Simulation summary

amorphous indium-gallium oxide (3:1 In:Ga), O atom (bonded to 4 In; 3.95 Å from the defect) at interstitial H (charge -1; as H on metal; nearest metals In at 1.8 Å, In at 1.9 Å, In at 3.0 Å, In at 3.1 Å and In at 3.1 Å) by r2SCAN (remark: not checked against measurements; a learned potential made the glass; usually not the lowest form at this charge; without the cell's charged background, about 0.2 eV higher per unit of positive charge; with the core hole its sign may differ) -> initial-state O 1s binding energy relative to the average for oxygen in the defect-free film -0.06 eV, initial-state O 1s core-level shift (CLS) from the same atom's binding energy in the pristine structure 0.03 eV
amorphous In-Ga-Zn oxide (In:Ga:Zn = 4:1:1), O atom (bonded to 3 In; 3.43 Å from the defect) at an O vacancy with one H 2.5 Å away (charge -1; as H on metal; the missing O was bonded to 4 In; the metals nearest to the vacant site are In at 1.9 Å, In at 2.0 Å, In at 2.0 Å, In at 2.4 Å and In at 3.7 Å) by r2SCAN (remark: not checked against measurements; a learned potential made the glass; the structure isn't a minimum in HSE06; it may ionize in a larger cell; metals trap two of the electrons, and in HSE06 such forms are almost never as stable as charge +1; includes a lasting rearrangement of the glass; without the cell's charged background, about 0.2 eV higher per unit of positive charge; with the core hole its sign may differ) -> initial-state O 1s binding energy relative to the average for oxygen in the defect-free film -0.18 eV, initial-state O 1s core-level shift (CLS) from the same atom's binding energy in the pristine structure 0.02 eV
amorphous Ga-Zn oxide (Ga:Zn = 2:1), O atom (bonded to 3 Ga; 3.85 Å from the defect) at an O vacancy (charge 0; the missing O was bonded to 2 Ga and 1 Zn; nearest metals Ga at 1.5 Å, Ga at 1.7 Å, Zn at 2.6 Å, Zn at 3.2 Å and Ga at 3.6 Å) by r2SCAN (remark: not checked against measurements; a learned potential made the glass; with the core hole its sign may differ) -> initial-state O 1s binding energy relative to the average for oxygen in the defect-free film -0.05 eV, initial-state O 1s core-level shift (CLS) from the same atom's binding energy in the pristine structure -0.02 eV
a-In–Ga–Zn–O with cation ratio In:Ga:Zn = 1:1:4, O atom (bonded to 1 In, 1 Ga and 1 Zn; 2.92 Å from the defect) at an O vacancy (charge +2; the missing O was bonded to 1 Ga and 3 Zn; nearest metals Ga at 1.8 Å, Zn at 2.0 Å, Zn at 2.3 Å, Zn at 2.5 Å and Ga at 2.9 Å) by r2SCAN (remark: not checked against measurements; a learned potential made the glass; without the cell's charged background, about 0.2 eV higher per unit of positive charge; with the core hole its sign may differ) -> initial-state O 1s binding energy relative to the average for oxygen in the defect-free film 0.08 eV, initial-state O 1s core-level shift (CLS) from the same atom's binding energy in the pristine structure 0.42 eV
amorphous indium-gallium oxide (1:1 In:Ga), O atom (bonded to 3 Ga; 3.76 Å from the defect) at interstitial H (charge +1; as a hydroxyl; nearest metals Ga at 2.4 Å, Ga at 2.5 Å, Ga at 2.5 Å, Ga at 2.6 Å and In at 3.2 Å) by r2SCAN (remark: not checked against measurements; a learned potential made the glass; without the cell's charged background, about 0.2 eV higher per unit of positive charge; with the core hole its sign may differ) -> initial-state O 1s binding energy relative to the average for oxygen in the defect-free film -0.06 eV, initial-state O 1s core-level shift (CLS) from the same atom's binding energy in the pristine structure 0.18 eV
a-In–Ga–Zn–O with cation ratio In:Ga:Zn = 1:2:1, O atom (bonded to 2 In and 1 Zn; to 3 In and 1 Zn without the defect; 3.76 Å from the defect) at interstitial H (charge -1; as a hydroxyl; nearest metals In at 2.6 Å, In at 2.6 Å, Ga at 2.7 Å, Ga at 2.8 Å and Ga at 3.0 Å) by r2SCAN (remark: not checked against measurements; a learned potential made the glass; metals trap two of the electrons, and in HSE06 such forms are almost never as stable as charge +1; includes a lasting rearrangement of the glass; without the cell's charged background, about 0.2 eV higher per unit of positive charge; with the core hole its sign may differ) -> initial-state O 1s binding energy relative to the average for oxygen in the defect-free film -0.59 eV, initial-state O 1s core-level shift (CLS) from the same atom's binding energy in the pristine structure -0.16 eV
amorphous gallium-zinc oxide (1:5 Ga:Zn), O atom (bonded to 4 Zn; 3.86 Å from the defect) at an O vacancy (charge 0; the missing O was bonded to 1 Ga and 3 Zn; nearest metals Zn at 1.5 Å, Zn at 1.6 Å, Zn at 1.6 Å, Ga at 2.6 Å and Zn at 3.2 Å) by r2SCAN (remark: not checked against measurements; a learned potential made the glass; with the core hole its sign may differ) -> initial-state O 1s binding energy relative to the average for oxygen in the defect-free film -0.04 eV, initial-state O 1s core-level shift (CLS) from the same atom's binding energy in the pristine structure -0.03 eV
In2O3 (amorphous), O atom (bonded to 4 In; 2.69 Å from the defect) at interstitial H (charge -1; as H on metal; nearest metals In at 2.0 Å, In at 2.1 Å, In at 2.4 Å, In at 2.8 Å and In at 3.3 Å) by r2SCAN (remark: not checked against measurements; a learned potential made the glass; usually not the lowest form at this charge; without the cell's charged background, about 0.2 eV higher per unit of positive charge; with the core hole its sign may differ) -> initial-state O 1s binding energy relative to the average for oxygen in the defect-free film 0.30 eV, initial-state O 1s core-level shift (CLS) from the same atom's binding energy in the pristine structure -0.05 eV
a-In–Ga–Zn–O with cation ratio In:Ga:Zn = 5:1:6, O atom (bonded to 3 In and 1 Zn; 2.81 Å from the defect) at interstitial H (charge +1; as a hydroxyl; nearest metals Zn at 2.2 Å, In at 2.5 Å, Zn at 2.5 Å, In at 2.5 Å and In at 2.6 Å) by r2SCAN (remark: not checked against measurements; a learned potential made the glass; without the cell's charged background, about 0.2 eV higher per unit of positive charge; with the core hole its sign may differ) -> initial-state O 1s binding energy relative to the average for oxygen in the defect-free film -0.06 eV, initial-state O 1s core-level shift (CLS) from the same atom's binding energy in the pristine structure -0.04 eV
amorphous indium-gallium oxide (1:5 In:Ga), O atom (bonded to 1 In and 2 Ga; 2.55 Å from the defect) at an O vacancy with one H 2.2 Å away (charge -1; as H on metal; the missing O was bonded to 3 Ga; the metals nearest to the vacant site are Ga at 1.5 Å, Ga at 1.6 Å, Ga at 2.2 Å, In at 3.2 Å and Ga at 3.4 Å) by r2SCAN (remark: not checked against measurements; a learned potential made the glass; metals trap two of the electrons, and in HSE06 such forms are almost never as stable as charge +1; without the cell's charged background, about 0.2 eV higher per unit of positive charge; with the core hole its sign may differ) -> initial-state O 1s binding energy relative to the average for oxygen in the defect-free film -0.28 eV, initial-state O 1s core-level shift (CLS) from the same atom's binding energy in the pristine structure -0.30 eV
amorphous indium-zinc oxide (1:2 In:Zn), O atom (bonded to 3 In; 3.70 Å from the defect) at an O vacancy (charge 0; the missing O was bonded to 2 In and 2 Zn; nearest metals In at 1.8 Å, Zn at 1.8 Å, Zn at 2.5 Å, In at 2.7 Å and Zn at 3.1 Å) by r2SCAN (remark: not checked against measurements; a learned potential made the glass; with the core hole its sign may differ) -> initial-state O 1s binding energy relative to the average for oxygen in the defect-free film -0.49 eV, initial-state O 1s core-level shift (CLS) from the same atom's binding energy in the pristine structure -0.01 eV
amorphous In-Ga oxide (In:Ga = 1:2), O atom (bonded to 3 In and 1 Ga; 2.69 Å from the defect) at an O vacancy holding two H (charge 0; as two H on metals; the missing O was bonded to 1 In and 2 Ga; nearest metals Ga at 2.0 Å, Ga at 2.2 Å, In at 2.3 Å, Ga at 2.8 Å and Ga at 3.5 Å) by r2SCAN (remark: not checked against measurements; a learned potential made the glass; with the core hole its sign may differ) -> initial-state O 1s binding energy relative to the average for oxygen in the defect-free film -0.32 eV, initial-state O 1s core-level shift (CLS) from the same atom's binding energy in the pristine structure -0.10 eV
a-In–Ga–Zn–O with cation ratio In:Ga:Zn = 4:2:3, O atom (bonded to 3 In and 1 Zn; 3.71 Å from the defect) at an O vacancy with one H 2.2 Å away (charge -1; as H on metal; the missing O was bonded to 1 In, 1 Ga and 2 Zn; the metals nearest to the vacant site are Zn at 1.4 Å, Ga at 1.5 Å, Zn at 2.0 Å, In at 2.4 Å and Zn at 3.4 Å) by r2SCAN (remark: not checked against measurements; a learned potential made the glass; it may ionize in a larger cell; metals trap two of the electrons, and in HSE06 such forms are almost never as stable as charge +1; without the cell's charged background, about 0.2 eV higher per unit of positive charge; with the core hole its sign may differ) -> initial-state O 1s binding energy relative to the average for oxygen in the defect-free film 0.13 eV, initial-state O 1s core-level shift (CLS) from the same atom's binding energy in the pristine structure -0.20 eV
amorphous gallium-zinc oxide (1:2 Ga:Zn), O atom (bonded to 1 Ga and 2 Zn; 3.69 Å from the defect) at an O vacancy (charge +2; the missing O was bonded to 1 Ga and 2 Zn; nearest metals Zn at 1.7 Å, Ga at 2.6 Å, Zn at 3.1 Å, Zn at 3.2 Å and Ga at 3.3 Å) by r2SCAN (remark: not checked against measurements; a learned potential made the glass; without the cell's charged background, about 0.2 eV higher per unit of positive charge; with the core hole its sign may differ) -> initial-state O 1s binding energy relative to the average for oxygen in the defect-free film -0.39 eV, initial-state O 1s core-level shift (CLS) from the same atom's binding energy in the pristine structure -0.51 eV
a-In–Ga–Zn–O with cation ratio In:Ga:Zn = 1:3:2, O atom (bonded to 1 In, 2 Ga and 1 Zn; 3.83 Å from the defect) at an O vacancy with one H 3.9 Å away (charge -1; as H on metal; the missing O was bonded to 1 Ga and 3 Zn; the metals nearest to the vacant site are Ga at 1.6 Å, Zn at 1.6 Å, Ga at 2.0 Å, Ga at 3.2 Å and Ga at 3.3 Å) by r2SCAN (remark: not checked against measurements; a learned potential made the glass; it may ionize in a larger cell; metals trap two of the electrons, and in HSE06 such forms are almost never as stable as charge +1; without the cell's charged background, about 0.2 eV higher per unit of positive charge; with the core hole its sign may differ) -> initial-state O 1s binding energy relative to the average for oxygen in the defect-free film 0.02 eV, initial-state O 1s core-level shift (CLS) from the same atom's binding energy in the pristine structure 0.01 eV
a-In–Ga–Zn–O with cation ratio In:Ga:Zn = 2:1:3, O atom (bonded to 3 In and 1 Zn; 3.18 Å from the defect) at an O vacancy holding one H (charge -1; as H on metal; the missing O was bonded to 2 In and 1 Ga; nearest metals Ga at 2.0 Å, In at 2.4 Å, In at 2.4 Å, Zn at 3.1 Å and Ga at 3.1 Å) by r2SCAN (remark: not checked against measurements; a learned potential made the glass; it may ionize in a larger cell; metals trap two of the electrons, and in HSE06 such forms are almost never as stable as charge +1; includes a lasting rearrangement of the glass; without the cell's charged background, about 0.2 eV higher per unit of positive charge; with the core hole its sign may differ) -> initial-state O 1s binding energy relative to the average for oxygen in the defect-free film -0.15 eV, initial-state O 1s core-level shift (CLS) from the same atom's binding energy in the pristine structure 0.17 eV
amorphous In-Ga oxide (In:Ga = 2:1), O atom (neighbours Ga at 1.82 Å (which has 4 O), Ga at 1.93 Å (5 O), In at 2.09 Å (6 O); 2.7 Å from the defect) at an O vacancy holding one H (charge -1; as H on metal; the missing O was bonded to 1 In and 2 Ga; nearest metals Ga at 1.7 Å, Ga at 1.9 Å, In at 1.9 Å, In at 3.2 Å and In at 3.3 Å) by r2SCAN (remark: not checked against measurements; a learned potential made the glass; it may ionize in a larger cell; metals trap two of the electrons, and in HSE06 such forms are almost never as stable as charge +1; without the cell's charged background, about 0.2 eV higher per unit of positive charge; with the core hole its sign may differ) -> initial-state O 1s binding energy relative to the average for oxygen in the defect-free film -0.23 eV, initial-state O 1s core-level shift (CLS) from the same atom's binding energy in the pristine structure -0.50 eV
a-In–Ga–Zn–O with cation ratio In:Ga:Zn = 1:1:2, O atom (bonded to 1 In, 1 Ga and 1 Zn; 3.33 Å from the defect) at an O vacancy holding one H (charge -1; as H on metal; the missing O was bonded to 1 Ga and 2 Zn; nearest metals Zn at 1.6 Å, Ga at 1.7 Å, Zn at 2.1 Å, Zn at 3.2 Å and Ga at 3.3 Å) by r2SCAN (remark: not checked against measurements; a learned potential made the glass; it may ionize in a larger cell; metals trap two of the electrons, and in HSE06 such forms are almost never as stable as charge +1; without the cell's charged background, about 0.2 eV higher per unit of positive charge; with the core hole its sign may differ) -> initial-state O 1s binding energy relative to the average for oxygen in the defect-free film -0.14 eV, initial-state O 1s core-level shift (CLS) from the same atom's binding energy in the pristine structure -0.09 eV
a-In–Ga–Zn–O with cation ratio In:Ga:Zn = 3:2:1, O atom (bonded to 3 Ga; 3.07 Å from the defect) at an O vacancy (charge 0; the missing O was bonded to 2 In and 1 Ga; nearest metals In at 1.7 Å, In at 1.9 Å, Ga at 2.6 Å, Ga at 3.1 Å and Ga at 3.4 Å) by r2SCAN (remark: not checked against measurements; a learned potential made the glass; with the core hole its sign may differ) -> initial-state O 1s binding energy relative to the average for oxygen in the defect-free film 0.36 eV, initial-state O 1s core-level shift (CLS) from the same atom's binding energy in the pristine structure 0.03 eV
a-In–Ga–Zn–O with cation ratio In:Ga:Zn = 2:3:1, O atom (bonded to 1 In and 2 Ga; 2.92 Å from the defect) at an O vacancy holding two H (charge +2; as one H on metal and a hydroxyl; the missing O was bonded to 1 In and 2 Ga; nearest metals Ga at 1.8 Å, In at 2.2 Å, Ga at 2.5 Å, Ga at 3.4 Å and Ga at 3.8 Å) by r2SCAN (remark: not checked against measurements; a learned potential made the glass; without the cell's charged background, about 0.2 eV higher per unit of positive charge; with the core hole its sign may differ) -> initial-state O 1s binding energy relative to the average for oxygen in the defect-free film 0.24 eV, initial-state O 1s core-level shift (CLS) from the same atom's binding energy in the pristine structure -0.01 eV
a-In–Ga–Zn–O with cation ratio In:Ga:Zn = 10:1:1, O atom (bonded to 4 In; 3.11 Å from the defect) at interstitial H (charge -1; as H on metal; nearest metals In at 1.8 Å, In at 2.6 Å, In at 2.9 Å, In at 3.0 Å and In at 3.1 Å) by r2SCAN (remark: not checked against measurements; a learned potential made the glass; the structure isn't a minimum in HSE06; usually not the lowest form at this charge; without the cell's charged background, about 0.2 eV higher per unit of positive charge; with the core hole its sign may differ) -> initial-state O 1s binding energy relative to the average for oxygen in the defect-free film 0.08 eV, initial-state O 1s core-level shift (CLS) from the same atom's binding energy in the pristine structure 0.14 eV
amorphous indium-zinc oxide (5:1 In:Zn), O atom (bonded to 4 In; 3.08 Å from the defect) at interstitial H (charge -1; as a hydroxyl; nearest metals Zn at 2.5 Å, In at 2.6 Å, In at 2.9 Å, In at 2.9 Å and In at 3.0 Å) by r2SCAN (remark: not checked against measurements; a learned potential made the glass; it may ionize in a larger cell; metals trap two of the electrons, and in HSE06 such forms are almost never as stable as charge +1; without the cell's charged background, about 0.2 eV higher per unit of positive charge; with the core hole its sign may differ) -> initial-state O 1s binding energy relative to the average for oxygen in the defect-free film 0.28 eV, initial-state O 1s core-level shift (CLS) from the same atom's binding energy in the pristine structure -0.01 eV
amorphous gallium-zinc oxide (5:1 Ga:Zn), O atom (bonded to 3 Ga; 3.52 Å from the defect) at interstitial H (charge +1; as a hydroxyl; nearest metals Ga at 2.3 Å, Ga at 2.4 Å, Ga at 2.7 Å, Ga at 2.9 Å and Ga at 3.0 Å) by r2SCAN (remark: not checked against measurements; a learned potential made the glass; without the cell's charged background, about 0.2 eV higher per unit of positive charge; with the core hole its sign may differ) -> initial-state O 1s binding energy relative to the average for oxygen in the defect-free film -0.35 eV, initial-state O 1s core-level shift (CLS) from the same atom's binding energy in the pristine structure -0.33 eV
amorphous indium-zinc oxide (2:1 In:Zn), O atom (neighbours In at 2.09 Å (which has 6 O), In at 2.14 Å (5 O), In at 2.22 Å (5 O); 2.62 Å from the defect) at interstitial H (charge -1; as H on metal; nearest metals Zn at 1.7 Å, In at 2.0 Å, Zn at 2.5 Å, In at 3.1 Å and In at 3.3 Å) by r2SCAN (remark: not checked against measurements; a learned potential made the glass; usually not the lowest form at this charge; includes a lasting rearrangement of the glass; without the cell's charged background, about 0.2 eV higher per unit of positive charge; with the core hole its sign may differ) -> initial-state O 1s binding energy relative to the average for oxygen in the defect-free film -0.64 eV, initial-state O 1s core-level shift (CLS) from the same atom's binding energy in the pristine structure -0.55 eV